crystal  case  functional  remark  ionization potential [eV]
PtSSe  sheet, two layers, turned 180°, Se over Se  LDA  doubtful  6.05
MoTe2  sheet, two layers, turned 180°, Te over a hollow  PBE  -  4.81
WSeTe  ultrathin sheet, two layers, turned 180°, Te over Se  optB88-vdW  doubtful  5.56
BiSbSe2Te  ultrathin sheet, two layers, parallel, Se over Te  rVV10  -  5.58
tin disulfide (SnS2)  ultrathin sheet, two layers, turned 180°, S over S  HSE06+D3(BJ)  -  7.33
LuTlPI  ultrathin sheet  rVV10  doubtful  5.46
Bi2Se3  sheet, two layers, parallel, Se over Se  PBE+D3(BJ)  -  5.66